film of Ba₃Mo on a-HfO₂ / r2SCAN with HSE06 band edges (remark: a learned potential made the glass; doubtful) / φ_Bp: 4.699 eV
a-Nb₀.₆Y₀.₄O₁.₈N₀.₂/4H-SiC interface / r2SCAN with hybrid band edges (remark: a learned potential made the glass) / hole barrier height: 2.124 eV
film of largely disordered CrHf on a-HfSiO₄, with 7 O/nm² at the interface / r2SCAN with HSE06 band edges (remark: a learned potential made the glass; doubtful) / φ_Bp: 4.792 eV
crystalline Ti3TaN4 on amorphous Al2O3 with 7 O/nm² between them / r2SCAN with HSE06 band edges (remark: a learned potential made the glass; doubtful) / φ_Bp: 2.764 eV
crystalline Nb3ScN4 on amorphous ZrO2 with 2 O/nm² between them / r2SCAN with HSE06 band edges (remark: a learned potential made the glass; doubtful) / φ_Bp: 3.616 eV
film of crystalline Ag₃Ni on a-HfO₂ / r2SCAN with HSE06 band edges (remark: a learned potential made the glass; doubtful) / φ_Bp: 3.595 eV
monolayer BiOI/NbN(100) / r2SCAN+rVV10 with HSE06 band edges (remark: this method failed a lab check: a barrier's change between two contacts, against spectra) / φ_Bp: 2.841 eV
film of Be on a-HfO₂ / r2SCAN with HSE06 band edges (remark: a learned potential made the glass; doubtful) / φ_Bp: 4.365 eV